Formula & Method & Spacing [Å] \\
\hline
Pb(111) coating on SnO$_2$(100) & r2SCAN+rVV10 & 2.30 \\